First-principles data

Compound & Space group & Case & Method & Remark & Result \\
\hline
Ga2S3 & Imm2 & N on S's site, site 4d at 0 0.33 0.24 & r2SCAN with HSE06 band edges & further charges may be stable & ZPL position for electron capture by a center of charge 0 1.94 eV; relaxation energy for electron capture in charge state 0 0.70 eV; mean phonon energy E$_{ph}$ for capture of an electron by the 0 charge state 31 meV; lower bound on the electron–phonon coupling strength (Huang–Rhys S) for electron capture at defect charge 0 22.4; classical energy barrier to non-radiative electron capture by the defect in charge state 0 0.55 eV; emission peak energy for radiative electron capture in charge state 0 1.24 eV \\
Ti$_{2}$MoC$_{2}$(101) slab & C2/m, monoclinic & top layer Ti$_{2}$MoC$_{2}$, then Ti$_{2}$MoC$_{2}$ & DFT-r2SCAN & - & work function Φ 4.22 eV \\
La$_{2}$ScCrS$_{6}$(010) slab & P2$_{1}$/c, monoclinic & top layer S, then S and La & DFT-r2SCAN & - & outward relaxation of surface S atoms relative to the slab center -0.22 Å \\
PdPt$_{2}$F$_{9}$(101) slab & C2, monoclinic & top layer PtF$_{2}$, then F & DFT-r2SCAN & - & work function Φ 7.37 eV \\